DFT results

RPBE on rescaled r2SCAN geometries run on one additional Br atom incorporated in an amorphous WSi2 matrix, mean over sampled cells, zero-point vibrations neglected (remark: not checked against measurements; the glass itself settled at a site, which makes this unsure; a site's energy may be too low, if the glass itself settled; a most stable site has a host atom moved to another place, and a lower one may have been missed; a learned potential made the glass) finished: solution energy E_sol at the lowest-energy site (per atom, referenced to Br2 gas) = 1.76 eV
r2SCAN meta-GGA run on one additional C atom incorporated in an amorphous Ta36Si14N50 matrix, mean over sampled cells, zero-point vibrations neglected (remark: not checked against measurements; a cell of the glass isn't fully settled; a most stable site has a host atom moved to another place, and a lower one may have been missed; a learned potential made the glass) finished: E_sol per atom at the most stable site, diamond reference = -0.27 eV
r2SCAN meta-GGA run on one additional F atom incorporated in an amorphous Ti47N33O20 matrix, single model, ground-state site, neighbours Ti (1.95 Å), Ti (2.02 Å), O (2.51 Å), ZPE not included (remark: not checked against measurements; a site's energy may be too low, if the glass itself settled; a most stable site has a host atom moved to another place, and a lower one may have been missed; a learned potential made the glass) finished: solution energy E_sol at the lowest-energy site (per atom, referenced to F2 gas) = -4.84 eV
RPBE on rescaled r2SCAN geometries run on one additional F atom incorporated in an amorphous Ir45Ta55 matrix, one cell, deepest site, neighbors: Ta (2.08 Å), Ta (2.13 Å), Ta (2.17 Å), ZPE excluded (remark: not checked against measurements; a site's energy may be too low, if the glass itself settled; a most stable site has a host atom moved to another place, and a lower one may have been missed; the search's rougher settings may have chosen the wrong site or path; a learned potential made the glass) finished: solution energy E_sol at the lowest-energy site (per atom, referenced to F2 gas) = -2.22 eV
RPBE on rescaled r2SCAN geometries run on one additional Br atom incorporated in an amorphous TaN matrix, in one cell, at the most stable site, with nearby atoms Ta 2.55, N 2.81, N 2.84, N 2.86, Ta 2.86, Ta 2.92, Ta 3.00, Ta 3.06, Ta 3.14 Å away, without zero-point energy (remark: not checked against measurements; a learned potential made the glass) finished: solution energy E_sol at the lowest-energy site (per atom, referenced to Br2 gas) = 0.45 eV
PBEsol on rescaled r2SCAN geometries run on one additional Cl atom incorporated in an amorphous W64B20N16 matrix, mean over sampled cells, zero-point vibrations neglected (remark: not checked against measurements; a most stable site has a host atom moved to another place, and a lower one may have been missed; a learned potential made the glass) finished: solution energy E_sol at the lowest-energy site (per atom, referenced to Cl2 gas) = 0.60 eV
r2SCAN meta-GGA run on one additional S atom incorporated in an amorphous WN matrix, mean over sampled cells, zero-point vibrations neglected (remark: not checked against measurements; the glass itself settled at a site, which makes this unsure; a most stable site has a host atom moved to another place, and a lower one may have been missed; a learned potential made the glass) finished: dissolution energy per atom from gaseous triplet S2 at the most stable site = -0.95 eV
PBEsol on rescaled r2SCAN geometries run on an extra Br atom in amorphous Ti37Al27C36, in one cell, at the most stable site, with nearby atoms Al 2.47, Al 2.76, Ti 2.77, Ti 2.77, Ti 2.87 Å away, without zero-point energy (remark: not checked against measurements; a site's energy may be too low, if the glass itself settled; a most stable site has a host atom moved to another place, and a lower one may have been missed; a learned potential made the glass) finished: solution energy E_sol at the lowest-energy site (per atom, referenced to Br2 gas) = 0.11 eV
r2SCAN meta-GGA run on an extra Cl atom in amorphous TaC, in one cell, at the most stable site, with nearby atoms Ta 2.44, Ta 2.56, Ta 2.64, C 2.69 Å away, without zero-point energy (remark: not checked against measurements; a site's energy may be too low, if the glass itself settled; a most stable site has a host atom moved to another place, and a lower one may have been missed; a learned potential made the glass) finished: solution energy E_sol at the lowest-energy site (per atom, referenced to Cl2 gas) = 0.30 eV
RPBE on rescaled r2SCAN geometries run on one additional O atom incorporated in an amorphous TaC matrix, one cell, deepest site, neighbors: Ta (2.02 Å), Ta (2.02 Å), Ta (2.06 Å), ZPE excluded (remark: not checked against measurements; a site's energy may be too low, if the glass itself settled; a most stable site has a host atom moved to another place, and a lower one may have been missed; a learned potential made the glass) finished: dissolution energy per atom from gaseous triplet O2 at the most stable site = -3.29 eV
PBEsol on rescaled r2SCAN geometries run on one additional N atom incorporated in an amorphous W2C matrix, one supercell, lowest-energy site, W at 2.02, 2.05, 2.07, 2.13 and 2.55 Å, without ZPE (remark: not checked against measurements; a most stable site has a host atom moved to another place, and a lower one may have been missed; a learned potential made the glass) finished: solution energy E_sol at the lowest-energy site (per atom, referenced to N2 gas) = -1.60 eV
PBEsol on rescaled r2SCAN geometries run on one additional B atom incorporated in an amorphous Ta36Si14N50 matrix, in one cell, at the most stable site, with nearby atoms N 1.44, N 1.52, N 1.53, Si 2.19, Ta 2.58, Ta 2.71, Ta 2.95 Å away, without zero-point energy (remark: not checked against measurements; a learned potential made the glass) finished: heat of solution per atom at the most favorable site, relative to α-rhombohedral B = -0.90 eV
r2SCAN meta-GGA run on an extra Cl atom in amorphous Ti35Al15N50, in one cell, at the most stable site, with nearby atoms Ti 2.39, Ti 2.47, Ti 2.52, Al 2.71, N 2.72, Ti 2.90, Ti 2.95 Å away, without zero-point energy (remark: not checked against measurements; a most stable site has a host atom moved to another place, and a lower one may have been missed; a learned potential made the glass) finished: solution energy E_sol at the lowest-energy site (per atom, referenced to Cl2 gas) = -1.17 eV
RPBE on rescaled r2SCAN geometries run on one additional N atom incorporated in an amorphous Ir45Ta55 matrix, one cell, lowest-energy site, Ta neighbor distances 2.16, 2.16, 2.18, 2.20, 2.21, 2.22 Å, no zero-point correction (remark: not checked against measurements; a learned potential made the glass) finished: solution energy E_sol at the lowest-energy site (per atom, referenced to N2 gas) = -2.31 eV
r2SCAN meta-GGA run on one additional O atom incorporated in an amorphous W4N matrix, one cell, most stable site, distances to neighboring W atoms 1.99, 2.02, 2.08 and 2.11 Å, without ZPE correction (remark: not checked against measurements; a site's energy may be too low, if the glass itself settled; a most stable site has a host atom moved to another place, and a lower one may have been missed; a learned potential made the glass) finished: dissolution energy per atom from gaseous triplet O2 at the most stable site = -2.62 eV
PBEsol on rescaled r2SCAN geometries run on an extra F atom in amorphous Ta50C25N25, in one cell, at the most stable site, with nearby atoms Ta 2.08, Ta 2.14, Ta 2.50, Ta 2.65 Å away, without zero-point energy (remark: not checked against measurements; a learned potential made the glass) finished: solution energy E_sol at the lowest-energy site (per atom, referenced to F2 gas) = -3.20 eV